compound & symmetry & functional & cell volume per atom [Å^3/atom] \\
\hline
ZnHgSeTe & R3m & DFT (PBE) & 30.0 \\